DFT results

Q: What does r2SCAN+SOC give for Sn2CdMgP4 (space group I-4)?
A: The intrinsic electrical conductivity in the a direction divided by the relaxation time at 900 K is 0.0012 ×10¹⁸ per Ω m s and the σcc/τ at zero doping and T = 900 K is 0.0011 ×10¹⁸ per Ω m s.

Q: What does HSE06+SOC give for SnSe5 (space group C2/m)?
A: The electrical conductivity per relaxation time σ/τ of the undoped material in its most conductive direction at 600 K is 0.0060 ×10¹⁸ per Ω m s, the electrical conductivity per relaxation time σ/τ of the undoped material in its most conductive direction at 900 K is 0.14 ×10¹⁸ per Ω m s, the intrinsic conductivity per relaxation time σ/τ at 600 K along the second most conductive axis is 0.0058 ×10¹⁸ per Ω m s, the intrinsic conductivity per relaxation time σ/τ at 900 K along the second most conductive axis is 0.14 ×10¹⁸ per Ω m s, the smallest principal value of intrinsic σ/τ at 600 K is 0.0034 ×10¹⁸ per Ω m s and the smallest principal value of intrinsic σ/τ at 900 K is 0.075 ×10¹⁸ per Ω m s.

Q: What does HSE06+SOC give for In3ScY2Te6 (space group C2/m)?
A: The smallest principal value of intrinsic σ/τ at 300 K is 1.3 ×10¹⁸ per Ω m s, the smallest principal value of intrinsic σ/τ at 600 K is 3.4 ×10¹⁸ per Ω m s and the smallest principal value of intrinsic σ/τ at 900 K is 5.9 ×10¹⁸ per Ω m s.

Q: What does HSE06+SOC give for MgSiAsP (space group Cc)?
A: The electrical conductivity per relaxation time σ/τ of the undoped material in its most conductive direction at 900 K is 4.5e-05 ×10¹⁸ per Ω m s, the intrinsic conductivity per relaxation time σ/τ at 900 K along the second most conductive axis is 4.4e-05 ×10¹⁸ per Ω m s and the smallest principal value of intrinsic σ/τ at 900 K is 4.3e-05 ×10¹⁸ per Ω m s.

Q: What does r2SCAN+SOC give for Cd2Si2AsP3 (space group C2)?
A: The electrical conductivity per relaxation time σ/τ of the undoped material at 900 K is 0.00044 ×10¹⁸ per Ω m s.

Q: What does HSE06+SOC give for BaPtAs (space group P213)?
A: The electrical conductivity per relaxation time σ/τ of the undoped material at 300 K is 40 ×10¹⁸ per Ω m s, the electrical conductivity per relaxation time σ/τ of the undoped material at 600 K is 44 ×10¹⁸ per Ω m s and the electrical conductivity per relaxation time σ/τ of the undoped material at 900 K is 49 ×10¹⁸ per Ω m s.

Task: estimate the HSE06+SOC result for Ba3BN3 (space group P4/mmm).
Answer: intrinsic electrical conductivity in the a direction divided by the relaxation time at 900 K 0.0032 ×10¹⁸ per Ω m s and σcc/τ at zero doping and T = 900 K 0.00062 ×10¹⁸ per Ω m s

Q: What does HSE06+SOC give for ZnCu2SiTe2Se2 (space group C2)?
A: The electrical conductivity per relaxation time σ/τ of the undoped material in its most conductive direction at 600 K is 2.1e-05 ×10¹⁸ per Ω m s, the electrical conductivity per relaxation time σ/τ of the undoped material in its most conductive direction at 900 K is 0.0026 ×10¹⁸ per Ω m s, the intrinsic conductivity per relaxation time σ/τ at 600 K along the second most conductive axis is 2e-05 ×10¹⁸ per Ω m s, the intrinsic conductivity per relaxation time σ/τ at 900 K along the second most conductive axis is 0.0026 ×10¹⁸ per Ω m s, the smallest principal value of intrinsic σ/τ at 600 K is 1.8e-05 ×10¹⁸ per Ω m s and the smallest principal value of intrinsic σ/τ at 900 K is 0.0022 ×10¹⁸ per Ω m s.